DFT results

compound  symmetry  theory  volume [Å³/atom]
Ga5N3O3  Pmm2  r2SCAN  12.4
Ca5Bi2O2  P4/mmm  PBEsol  23.6